| Crystal | Symmetry | Functional | Density of states at the Fermi level with spin-orbit coupling [per eV per atom] | E<sub>coh</sub> with spin-orbit coupling [eV per atom] |
|---|---|---|---|---|
| Ni<sub>3</sub>PtCu<sub>3</sub> intermetallic | #176 | DFT (r2SCAN) | 0.80 | 4.37 |